Simulation summary

vdW-DF2 predicts that As substituting for Se (next to 1 Nb and 2 W) in NbWSe4 in Pmma (1 in 16) has a D(E) averaged from about 0.4 eV below to about 0.4 eV above E$_{F}$ of 0.521 states/eV per atom.

PBEsol gives the (11-20) surface of NiAl3 in R-3m (8.4 Å film) a surface energy γ of 1.4 J/m2.

PBEsol predicts that ordered TiSi$_{0.5}$Ge$_{0.5}$(100) in C2/m (8.7-Å-thick slab) has a D(E) averaged from about 0.2 eV below to about 0.2 eV above E$_{F}$ of 0.734 states/eV per atom.

PBEsol gives neutral v$_\text{Se}$ (next to 4 In and 2 Sb) in a sheet of In1 Sb1 Se3 (20 atoms per supercell) an E$_{vac}$ − E$_{F}$ of 4.9 eV.

MACE-MPA-0+D3(BJ) (machine-learned potential) predicts that a two-dimensional crystal of Cl1 I1 Ni1 in R3m (number of layers: 1) has a cleavage energy of 0.3 J/m2.

MACE-MPA-0 (machine-learned potential) gives Mo1 Si6 W2 in C2/m a bulk modulus B$_{0}$ of 289 GPa.

PET-OMAD-S (machine-learned potential) gives Y2Sc6AlInN10 in P1 a formation energy from the elements of -1.7 eV/atom.

SevenNet-l3i5 (machine-learned potential) predicts that S1 Te2 Zn3(100) in I$\bar{4}$m2 (6.3-Å-thick slab) has a surface energy γ of 0.3 J/m2.